First-principles data

Rh on Al's site in V2AlC [P63/mmc] was studied in r2SCAN, where its Rh magnetic moment equals 0 μB, its relaxation volume ΔV$_{rel}$ equals 1.3 Å^3, its shortest rhodium-vanadium distance equals 2.75 Å and its shortest rhodium-aluminum distance equals 2.77 Å.